NiB(010) contact on cubic GeTe(100) by r²SCAN+rVV10 with HSE06 band edges (remark: this method failed a lab check: a barrier's change between two metals on one substrate) → φ<sub>Bn</sub> 0.273 eV, φ<sub>Bp</sub> 0.00872 eV
rhombohedral CuAlO<sub>2</sub>(01-12) with a Ti<sub>2</sub>N(110) overlayer, lattice match 2 by r²SCAN+rVV10 (remark: this method failed a lab check: work of separation) → ideal work of separation (W<sub>sep</sub>) 2.33 J/m^2
2D heterostructure PtSeS/GeSe by r²SCAN+rVV10 with HSE06 band edges → conduction band offset of PtSeS with respect to GeSe -1.14 eV
Cu<sub>2</sub>SiS<sub>3</sub>(010) with a hexagonal MoTe<sub>2</sub>(0001) overlayer by r²SCAN+rVV10 → ideal work of separation (W<sub>sep</sub>) 0.247 J/m^2, minimum distance across the interface d<sub>min</sub> 3.55 angstrom, interface dipole Δ 0.0119 eV
amorphous SiO<sub>2</sub>/HfO<sub>2</sub> with a mixed-oxide dipole layer (50% Po, 50% Zr) by r2SCAN meta-GGA (remark: a learned potential made the glass) → added stack thickness Δt 2.88 angstrom, (E − E<sub>crystalline</sub> oxide) per cation 0.107 eV
Pnma TiSi(110) on Pnma Sr3SiO(100) by r²SCAN+rVV10 (remark: this method failed a lab check: work of separation) → ideal work of separation (W<sub>sep</sub>) 1.54 J/m^2
PbZrO<sub>3</sub>(100) with a hexagonal MoS<sub>2</sub>(0001) overlayer by r²SCAN+rVV10 → ideal work of separation (W<sub>sep</sub>) 0.297 J/m^2, minimum distance across the interface d<sub>min</sub> 2.85 angstrom, interface dipole Δ -0.0968 eV
P-43m Cu3TaTe4(110) on I-42d CuInS2(101) by r²SCAN+rVV10 with HSE06 band edges → valence band offset of Cu<sub>3</sub>TaTe<sub>4</sub> with respect to CuInS<sub>2</sub> 0.158 eV, conduction band offset of Cu<sub>3</sub>TaTe<sub>4</sub> with respect to CuInS<sub>2</sub> 0.602 eV
RbYS<sub>2</sub>(11-20) with a PbTi<sub>3</sub>O<sub>7</sub>(101) overlayer by r²SCAN+rVV10 → ideal work of separation (W<sub>sep</sub>) 0.829 J/m^2, minimum distance across the interface d<sub>min</sub> 2.24 angstrom, interface dipole Δ 0.670 eV
MnCoGa (I4mm) by r2SCAN meta-GGA → strain ε of the best symmetry-retaining coincidence lattice with Si(001) 10.6 %, minimum coincidence cell area A<sub>min</sub> on Si(001) (misfit ≤ 2%) 74 Å², epitaxial strain on Si(001) (best simple symmetry-preserving lattice match) 10.6 %, lattice mismatch strain with Si(001) at the best simple match 10.6 %
CuInS<sub>2</sub>(103)/Cu<sub>2</sub>HgGeS<sub>4</sub>(103) interface by r²SCAN+rVV10 with HSE06 band edges → valence band offset of CuInS<sub>2</sub> with respect to Cu<sub>2</sub>HgGeS<sub>4</sub> -0.0468 eV, conduction band offset of CuInS<sub>2</sub> with respect to Cu<sub>2</sub>HgGeS<sub>4</sub> 0.0583 eV
P63/mmc Ti2AlC(0001) on Cmc21 Zn2PN3(100) by r²SCAN+rVV10 with HSE06 band edges (remark: this method failed a lab check: a barrier's change between two metals on one substrate) → φ<sub>Bn</sub> 1.48 eV, φ<sub>Bp</sub> 2.73 eV
AlInP<sub>2</sub>(100) [zincblende (110)] with a SnO<sub>2</sub>(100) overlayer, lattice match 2 by r²SCAN+rVV10 → ideal work of separation (W<sub>sep</sub>) 1.70 J/m^2, minimum distance across the interface d<sub>min</sub> 1.70 angstrom, interface dipole Δ 0.341 eV
Th2Tl (I4/mcm) by r2SCAN meta-GGA → atomic volume 31.2 Å³ per atom
CdZnTe<sub>2</sub>(100) [zincblende (110)] with a SrS(100) overlayer by r²SCAN+rVV10 → ideal work of separation (W<sub>sep</sub>) 0.463 J/m^2, minimum distance across the interface d<sub>min</sub> 2.59 angstrom, interface dipole Δ -1.24 eV
2D heterostructure InOBr/Mo<sub>0.5</sub>W<sub>0.5</sub>Se<sub>2</sub> by HSE06 with r²SCAN's spin-orbit shift → calculated band gap of Mo<sub>0.5</sub>W<sub>0.5</sub>Se<sub>2</sub> 1.76 eV, calculated band gap of InOBr 3.65 eV
MnNi<sub>2</sub> (Cmmm) by r2SCAN meta-GGA (remark: the magnetic order is undecided) → magnetization M 1.62 μB per atom
C2/c Nb2O5(100) on I4122 CdAs2(110) by r²SCAN+rVV10 with HSE06 band edges → valence band offset of Nb<sub>2</sub>O<sub>5</sub> with respect to CdAs<sub>2</sub> -3.93 eV, conduction band offset of Nb<sub>2</sub>O<sub>5</sub> with respect to CdAs<sub>2</sub> -0.734 eV
Fm-3m Co2MnGe(110) on I-42d CuAlSe2(110) by r²SCAN+rVV10 (remark: this method failed a lab check: work of separation) → ideal work of separation (W<sub>sep</sub>) 1.58 J/m^2
P42/mnm RuIn3(100) on C2/c BiVO4(010) by r²SCAN+rVV10 → ideal work of separation (W<sub>sep</sub>) 0.905 J/m^2, minimum distance across the interface d<sub>min</sub> 2.10 angstrom, interface dipole Δ -0.945 eV
2D heterostructure PtSeS/MoS<sub>2</sub> by r²SCAN+rVV10 → E<sub>bind</sub> 16.2 meV/Å^2, interlayer distance 3.33 angstrom, interface dipole Δ 0.0519 eV
Hf<sub>2</sub>Te(001) with a NbIr(100) overlayer by r²SCAN+rVV10 → ideal work of separation (W<sub>sep</sub>) 3.03 J/m^2, minimum distance across the interface d<sub>min</sub> 2.60 angstrom, work function difference (NbIr minus Hf<sub>2</sub>Te) 1.17 eV
I4/m Ti5Te4(110) on I4/mmm CaO2(001) by r²SCAN+rVV10 → minimum distance across the interface d<sub>min</sub> 1.64 angstrom, interface dipole Δ -1.86 eV
Fm-3m Ag(100) on P21/c NdS2(100) by r²SCAN+rVV10 with HSE06 band edges (remark: this method failed a lab check: a barrier's change between two metals on one substrate; 4f levels left out) → φ<sub>Bn</sub> -0.231 eV, φ<sub>Bp</sub> 1.25 eV
2D heterostructure BiOCl/In2Se3-tet by r²SCAN+rVV10 → E<sub>bind</sub> 11.2 meV/Å^2, interlayer distance 3.40 angstrom, interface dipole Δ -0.0334 eV
RhTi/amorphous HfO<sub>2</sub> interface by r2SCAN meta-GGA (remark: a learned potential made the glass; this method failed a lab check: effective work function on HfO₂) → effective work function 3.80 eV
Pt3Ni on amorphous Al2O3 by r²SCAN with HSE06 band edges (remark: a learned potential made the glass; doubtful) → φ<sub>Bp</sub> 3.26 eV
Yb on InGaAs2(001) by r2SCAN meta-GGA → areal energy density of the interface -2.80 J/m^2
Sb<sub>3</sub>Pd/amorphous HfO<sub>2</sub> interface by r2SCAN meta-GGA (remark: a learned potential made the glass) → electrode work function (WF) after interface cleavage 4.40 eV, work per unit area to separate the interface without relaxation 0.250 J/m^2
Ba<sub>3</sub>In<sub>2</sub>O<sub>6</sub>(001)/HgCdTe<sub>2</sub>(001) [zincblende (100)] interface by r²SCAN+rVV10 with HSE06 band edges → valence band offset of Ba<sub>3</sub>In<sub>2</sub>O<sub>6</sub> with respect to HgCdTe<sub>2</sub> -1.11 eV, conduction band offset of Ba<sub>3</sub>In<sub>2</sub>O<sub>6</sub> with respect to HgCdTe<sub>2</sub> 0.574 eV
amorphous SiO2/HfO2 with an oxide layer of 75% C and 25% Cs by r2SCAN meta-GGA (remark: a learned potential made the glass) → threshold voltage shift -1.51 V, added stack thickness Δt 3.78 angstrom, (E − E<sub>crystalline</sub> oxide) per cation -0.800 eV
PtS<sub>2</sub>(0001) with a Ni<sub>3</sub>Sn<sub>4</sub>(20-1) overlayer by r²SCAN+rVV10 → minimum distance across the interface d<sub>min</sub> 2.19 angstrom, interface dipole Δ -0.903 eV